compound & space group & system & method & phonon thermal conductivity [W/mK] & monoisotopic lattice thermal conductivity [W/mK] & lattice contribution to the thermal conductivity with 100 nm grains [W/mK] & lattice contribution to the thermal diffusivity [mm²/s] & C_V [MJ/(m³ K)] & heat-capacity-weighted anharmonic linewidth (% of frequency) \\
\hline
Pb2O3 & P21/c & at 600 K & r2SCAN & 1.2 & 1.2 & 1.1 & 0.49 & 2.54 & 7.9 \\